Calculated properties

Calculations on the reaction RuCl* → Ru* + Cl* on Ru/Si-terminated CsCl-type RuSi(110) precovered with 14.4 Si per nm² (A = 0.97 nm²) with rev-vdW-DF2 (remark: the surface itself rearranges) yield a ruthenium-chlorine distance in the activated complex (bond being broken) of 2.90 Å, a magnitude of the imaginary vibrational wavenumber at the saddle point, slab kept rigid of 47 cm⁻¹, a transition-state net Bader charge of the adsorbate of -1.34 e and a ZPE difference between transition state and initial state of -0.01 eV.